At the DFT (PBEsol) level, BAl2P2As [Imm2, #44] shows a density of 3.091 g/cm³, a mean distance to the nearest neighbour of 2.224 Å, a lattice constant a of 3.639 Å, a lattice constant b of 3.674 Å, a lattice constant c of 16.20 Å and a mean distance from the B site to its 4 nearest neighbours of 2.133 Å.